Relaxed structures from a DFT study of these cases:
- an O vacancy near the interface of amorphous SiO2 on amorphous InGaZnO4 (model 2)
- an O vacancy with added 2 H near the interface of amorphous SiO2 on amorphous InGaZnO4 (model 2)

They can include metastable forms and reference structures, such as a clean host or a free molecule. Learned potentials proposed many of the starting structures, and made any amorphous part.

A periodic cell (Ga20H2In20O149Si35Zn20, charge +4), relaxed in r2SCAN:
246
Lattice="11 0 0 0 11 0 0 0 26.7144" pbc="T T T"
In 8.253 5.699 0.033
O 4.773 3.078 0.056
In 0.014 9.075 0.129
O 3.595 9.228 0.127
O 7.006 1.347 0.205
O 1.361 6.978 0.231
Zn 10.698 3.47 0.628
O 7.29 3.847 0.57
O 6.628 6.891 0.746
O 6.817 9.462 0.93
O 9.626 10.555 0.874
Ga 2.591 10.627 1.135
Zn 2.903 7.809 1.251
Zn 5.999 0.168 1.383
O 9.923 7.917 1.511
Zn 2.346 2.647 1.723
Zn 0.008 6.316 1.744
O 3.908 6.334 1.828
O 1.516 9.214 1.817
O 4.185 0.108 1.958
O 0.999 4.302 2.016
O 9.8 2.535 2.117
O 9.092 5.423 2.081
Zn 10.474 0.669 2.24
O 1.474 0.957 2.174
In 8.497 9.254 2.283
In 7.98 3.504 2.623
In 5.731 6.748 2.636
O 3.426 3.374 3.074
In 2.742 5.348 3.222
O 6.651 2.062 3.273
O 1.041 6.821 3.468
O 7.509 7.711 3.502
O 6.427 10.341 3.523
O 9.068 10.884 3.513
O 6.799 5.159 3.603
Ga 1.59 8.627 3.622
O 3.489 8.673 3.585
In 0.079 3.437 3.736
Ga 4.565 10.201 3.67
Ga 8.573 6.07 3.79
Zn 4.838 2.38 3.897
Zn 1.935 0.747 4.1
Ga 7.395 0.738 4.387
O 9.286 4.191 4.448
O 3.808 0.687 4.508
O 4.383 6.291 4.595
O 0.894 10.017 4.63
O 0.531 1.8 4.861
O 1.641 4.633 5.014
Zn 10.164 0.237 5.133
Zn 6.842 8.708 5.183
Ga 5.847 5.218 5.268
O 9.437 6.656 5.417
O 4.786 3.668 5.533
Ga 3.835 7.854 5.544
O 8.654 1.412 5.606
O 4.974 9.325 5.589
In 0.531 6.379 5.693
O 1.93 7.937 5.739
Ga 2.972 3.696 5.973
O 6.162 1.117 6.071
O 6.574 6.847 6.125
O 8.166 9.727 6.148
O 7.238 4.422 6.328
In 4.308 0.263 6.544
In 9.032 3.252 6.472
Ga 1.095 9.582 6.524
O 2.776 1.965 6.643
Ga 8.187 6.097 6.778
O 0.015 0.075 6.947
Ga 0.967 1.624 7.137
Zn 6.134 2.887 7.07
O 10.96 3.168 7.243
Zn 7.658 0.457 7.264
O 2.676 10.102 7.332
O 4.054 7.32 7.43
O 10.752 8.515 7.531
O 2.979 4.433 7.644
Ga 8.943 8.959 7.578
O 1.006 6.24 7.867
O 9.256 5.175 7.995
O 7.897 2.318 8.116
Zn 5.84 6.912 8.066
Ga 2.861 6.155 8.257
O 7.985 7.494 8.319
Zn 0.136 4.603 8.481
O 5.164 10.86 8.516
Zn 3.156 2.78 8.699
O 5.187 2.865 8.771
O 8.223 10.167 8.85
O 1.628 1.607 8.961
In 3.727 9.383 8.954
O 6.534 5.442 9.099
Ga 0.444 7.721 9.097
Ga 8.367 5.904 9.589
O 2.321 7.769 9.559
Ga 8.341 2.69 9.852
O 3.658 5.521 9.921
Ga 5.259 4.376 9.964
O 5.103 8.037 10.002
O 9.82 1.614 10.053
Zn 9.657 10.719 10.072
In 5.109 1.157 10.183
O 10.315 6.707 10.193
In 7.031 8.979 10.238
Ga 0.546 2.16 10.296
O 0.907 4.04 10.324
O 0.055 9.294 10.311
O 8.838 4.341 10.616
O 3.801 2.953 10.781
O 3.417 10.708 10.752
Ga 3.642 7.17 10.902
O 7.059 1.932 11.023
O 7.898 7.141 11.137
Ga 2.635 4.2 11.413
Zn 10.536 5.005 11.426
In 1.532 10.205 11.446
O 5.921 10.42 11.426
O 8.615 9.767 11.566
O 5.84 4.673 11.709
O 0.762 1.113 11.794
In 9.858 8.063 11.848
O 2.973 8.43 12.173
O 3.126 5.888 12.343
In 7.44 0.324 12.512
Zn 6.654 3.241 12.607
In 7.028 6.077 12.688
In 4.23 10.012 12.717
O 1.677 3.729 12.877
O 10.946 6.217 12.92
H 3.89 5.861 12.971
Zn 1.68 7.25 13.172
O 0.441 9.007 13.172
O 6.166 1.746 13.587
O 2.266 10.789 13.59
In 0.973 1.883 13.679
O 7.986 4.471 13.672
O 5.404 6.674 13.763
O 8.828 0.618 13.904
H 9.472 6.678 13.945
O 10.322 3.277 14.014
O 8.646 7.224 13.96
O 5.385 10.471 14.295
Si 1.119 9.926 14.37
In 0.862 4.795 14.521
Si 9.026 3.872 14.773
O 0.098 0.099 14.905
Si 5.466 0.99 14.851
O 3.99 1.621 15.096
O 1.887 6.553 15.074
Si 9.454 10.909 15.17
Si 5.371 7.274 15.268
O 9.177 9.322 15.312
O 1.699 2.973 15.351
Si 8.278 8.006 15.435
O 3.989 8.12 15.357
O 6.697 8.225 15.408
O 1.589 9.062 15.62
O 8.18 2.938 15.733
O 9.857 5.005 15.772
Si 3.162 2.673 16.009
Si 2.525 7.779 15.98
O 4.013 4.044 16.077
O 6.394 1.079 16.177
O 9.012 0.592 16.548
O 5.393 6.183 16.462
Si 7.815 1.674 16.682
O 8.677 7.084 16.668
Si 4.839 4.853 17.218
Si 9.416 5.758 17.232
O 2.872 2.026 17.428
O 2.622 7.6 17.55
O 6.062 3.997 17.79
O 8.491 4.773 18.062
O 7.814 2.182 18.198
O 10.625 6.235 18.168
O 0.629 0.861 18.365
O 3.843 5.095 18.45
Si 7.415 3.692 18.618
Si 1.911 1.845 18.697
Si 2.65 8.012 19.134
O 1.334 3.257 19.227
O 3.036 9.559 19.34
O 9.86 9.828 19.305
Si 10.838 0.114 19.585
Si 10.942 6.632 19.746
O 1.201 7.627 19.708
O 2.898 1.174 19.789
Si 3.918 5.559 20.011
O 3.725 7.155 19.956
O 7.324 3.748 20.21
O 9.935 1.197 20.404
Si 2.616 10.709 20.412
O 0.221 5.246 20.543
O 9.776 7.487 20.48
Si 1.337 4.065 20.636
O 1.021 10.598 20.578
O 5.341 5.313 20.669
Si 9.35 9.043 20.677
O 2.777 4.774 20.837
O 7.774 9.073 21.082
Si 6.481 4.458 21.397
O 1.103 2.991 21.837
O 3.315 10.61 21.834
Si 9.445 0.648 21.857
O 9.911 10.045 21.89
O 7.83 0.569 22.026
O 7.42 5.46 22.214
O 5.797 3.336 22.333
Si 7.309 10.035 22.332
O 5.723 9.872 22.409
O 10.111 1.611 22.973
Si 4.425 10.622 22.98
Si 0.536 2.353 23.203
O 4.887 1.098 23.435
O 8.823 7.393 23.412
O 9.658 5.003 23.486
Si 8.27 5.865 23.513
Si 5.3 2.627 23.669
O 7.923 9.748 23.83
O 1.413 1.268 24.076
O 3.943 3.329 24.282
O 0.53 3.524 24.321
O 3.796 9.848 24.253
O 0.944 6.054 24.521
Si 8.908 8.62 24.454
Si 10.791 4.919 24.598
O 6.461 2.771 24.816
O 7.481 5.588 24.872
O 10.361 9.095 24.916
O 3.191 7.352 25.057
O 5.604 8.384 25.44
Si 4.019 8.719 25.361
Si 2.089 6.316 25.626
Si 1.169 1.287 25.682
Si 3.488 3.472 25.81
O 8.195 8.092 25.868
O 2.819 4.912 26.078
O 10.193 4.914 26.148
O 10.704 1.815 26.213
O 1.487 10.845 26.341
O 2.331 2.367 26.358
Si 6.375 2.801 26.431
Zn 8.915 0.986 26.581
Si 6.735 8.259 26.56

A periodic cell (Ga20In20O149Si35Zn20, charge +2), relaxed in HSE06:
244
Lattice="11 0 0 0 11 0 0 0 26.7144" pbc="T T T"
In 8.314 5.703 0
O 4.81 3.112 0.068
In 0.031 9.242 0.098
O 3.63 9.204 0.053
O 1.427 6.933 0.171
Zn 9.045 1.26 0.254
O 7.045 1.423 0.362
Zn 10.82 3.532 0.602
O 7.288 3.933 0.588
O 6.702 6.903 0.717
O 6.95 9.479 0.881
O 9.786 10.678 1.005
Ga 2.674 10.605 1.104
Zn 2.948 7.781 1.19
Zn 6.087 0.139 1.423
O 9.981 8.016 1.424
Zn 0.085 6.456 1.705
O 9.655 2.515 1.829
Zn 2.474 2.648 1.761
O 4.006 6.348 1.77
O 1.609 9.185 1.779
O 4.277 0.015 1.93
O 1.097 4.219 1.999
O 9.219 5.493 2.035
O 1.681 0.938 2.078
In 8.604 9.341 2.284
Zn 10.625 0.819 2.458
In 8.045 3.555 2.641
In 5.824 6.755 2.617
O 3.544 3.436 3.096
In 2.888 5.393 3.221
O 6.729 2.183 3.417
O 1.189 6.809 3.372
O 7.62 7.767 3.441
O 6.505 10.427 3.495
O 6.93 5.211 3.6
Ga 1.723 8.624 3.599
O 3.613 8.678 3.568
O 9.073 10.938 3.558
Ga 8.676 6.139 3.742
Ga 4.663 10.213 3.675
In 0.212 3.623 3.79
Zn 4.914 2.464 4.022
Zn 2.045 0.777 4.076
O 0.37 1.689 4.269
Ga 7.473 0.8 4.428
O 9.364 4.201 4.394
O 4.573 6.321 4.449
O 3.921 0.712 4.491
O 1.031 10.033 4.587
O 1.738 4.698 5.056
Zn 10.192 0.229 5.169
Zn 6.992 8.758 5.172
Ga 5.961 5.277 5.3
O 9.606 6.672 5.338
Ga 3.971 7.843 5.484
O 2.05 7.951 5.624
O 5.097 9.337 5.566
O 8.737 1.471 5.67
O 4.824 3.775 5.676
In 0.65 6.447 5.792
Ga 3.01 3.743 6.118
O 6.766 6.908 6.051
O 8.379 9.767 6.077
O 6.248 1.144 6.155
O 7.336 4.466 6.337
O 2.739 1.947 6.445
In 4.371 0.323 6.548
In 9.131 3.312 6.513
Ga 1.276 9.607 6.467
Ga 8.359 6.143 6.744
O 0.191 0.114 6.865
O 0.129 3.132 7.091
O 4.201 6.914 7.109
Zn 6.222 2.943 7.213
Zn 7.827 0.528 7.282
Ga 1.115 1.603 7.293
O 2.852 10.037 7.297
O 0.015 8.597 7.535
Ga 9.204 9.032 7.501
O 2.821 4.356 7.834
O 9.514 5.132 7.845
O 1.19 6.332 7.901
Zn 5.98 7.129 7.944
O 8.413 7.497 8.137
O 7.978 2.396 8.155
Ga 3.052 6.194 8.308
Zn 0.459 4.556 8.364
O 4.843 0.419 8.623
O 8.477 10.239 8.758
O 1.796 1.577 9.017
Zn 3.31 2.849 8.958
O 5.327 3.117 8.987
O 6.852 5.67 8.993
In 3.802 9.646 9.107
Ga 0.679 7.824 9.166
O 5.565 8.549 9.168
Ga 8.688 6.03 9.477
O 2.596 7.84 9.565
O 4.07 5.763 9.838
O 9.963 1.654 9.94
Ga 8.495 2.763 9.869
Ga 5.599 4.71 9.893
Zn 9.904 10.733 10.055
O 10.498 6.761 10.166
In 7.235 9.115 10.155
Ga 0.679 2.131 10.345
O 1.013 3.99 10.279
O 0.265 9.318 10.391
In 5.155 1.331 10.451
O 8.977 4.431 10.525
O 3.65 2.81 10.971
O 8.084 7.269 10.992
O 3.52 10.65 10.991
O 7.261 2.057 11.124
Ga 3.673 7.077 11.165
Zn 10.677 5.034 11.329
O 6.099 10.539 11.349
O 8.788 9.889 11.509
Ga 2.58 4.124 11.597
O 5.953 4.758 11.714
O 0.724 1.059 11.819
In 1.625 10.187 11.757
In 9.871 8.037 11.926
O 5.263 7.66 12.059
O 2.756 5.834 12.16
O 2.76 8.467 12.34
In 7.625 0.414 12.44
In 6.906 6.384 12.469
In 4.594 9.597 12.575
Zn 6.674 3.312 12.709
O 1.4 3.643 12.89
O 10.841 6.179 12.893
Zn 1.589 7.132 13.143
O 0.215 8.953 13.342
O 6.045 1.67 13.447
In 0.842 1.836 13.755
O 7.778 4.431 13.874
O 8.082 7.34 13.863
O 1.753 10.94 13.949
O 10.072 3.054 13.986
O 4.833 10.534 14.333
O 8.06 10.814 14.265
In 0.548 4.792 14.428
Si 0.691 9.9 14.582
Si 5.195 1.049 14.695
Si 8.846 3.69 14.818
O 3.855 1.987 14.881
O 1.624 6.494 15.131
O 10.531 10.876 15.168
O 1.496 3.111 15.406
Si 7.979 7.702 15.413
O 3.712 8.027 15.427
Si 8.98 10.47 15.491
O 6.385 8.191 15.635
O 8.141 2.652 15.804
O 9.765 4.766 15.812
O 8.986 8.877 15.806
O 1.304 9.025 15.793
Si 2.985 2.812 15.958
Si 2.168 7.703 16.031
O 6.01 1.15 16.11
Si 5.045 7.558 16.083
O 3.758 4.216 16.285
O 8.149 6.562 16.546
Si 7.459 1.504 16.724
O 8.45 0.234 16.801
O 5.03 6.36 17.06
Si 9.224 5.54 17.193
O 2.79 1.952 17.293
O 6.102 4.106 17.541
Si 4.678 4.791 17.464
O 2.469 7.486 17.585
O 10.358 6.286 18.067
O 7.399 2.051 18.244
O 8.563 4.463 18.164
O 0.583 0.824 18.354
Si 1.903 1.774 18.613
Si 7.252 3.615 18.576
O 3.956 4.71 18.873
O 1.396 3.192 19.197
Si 2.503 7.878 19.172
O 9.885 9.766 19.289
O 2.921 9.412 19.39
Si 10.81 0.084 19.581
O 2.927 1.048 19.634
Si 10.751 6.528 19.656
O 1.066 7.453 19.718
O 3.622 7.023 19.933
O 6.925 3.874 20.104
Si 3.787 5.467 20.301
O 9.873 1.14 20.387
O 10.999 5.085 20.355
O 9.654 7.422 20.439
Si 2.591 10.661 20.386
Si 1.175 3.983 20.596
Si 9.309 8.995 20.635
O 1.001 10.628 20.594
O 2.501 4.817 21
O 7.73 9.059 21
O 5.074 5.347 21.221
Si 6.389 4.466 21.505
O 0.944 2.872 21.747
Si 9.411 0.587 21.849
O 3.326 10.649 21.791
O 9.873 9.982 21.852
O 7.799 0.52 21.991
O 7.484 5.421 22.162
O 5.697 9.83 22.317
Si 7.282 9.988 22.281
O 5.967 3.206 22.404
Si 4.432 10.586 22.945
O 10.074 1.521 22.978
Si 0.491 2.288 23.184
O 9.732 5.025 23.397
O 8.867 7.386 23.355
O 4.939 1.022 23.466
Si 8.333 5.854 23.465
Si 5.396 2.536 23.73
O 7.892 9.682 23.76
O 1.422 1.246 24.032
O 0.545 3.513 24.225
O 3.809 9.757 24.17
O 4.048 3.292 24.265
Si 8.931 8.612 24.408
Si 10.843 4.917 24.533
O 1.02 6.025 24.45
O 7.564 5.552 24.82
O 6.521 2.68 24.894
O 10.359 9.126 24.88
O 3.276 7.293 25.007
Si 4.075 8.674 25.319
O 5.666 8.394 25.425
Si 2.147 6.286 25.576
Si 1.244 1.289 25.658
Si 3.554 3.45 25.781
O 8.234 8.053 25.802
O 2.863 4.877 26.006
O 10.235 4.925 26.064
O 10.834 1.876 26.187
O 2.44 2.326 26.286
O 1.555 10.828 26.279
Si 6.413 2.82 26.507
Si 6.808 8.269 26.541
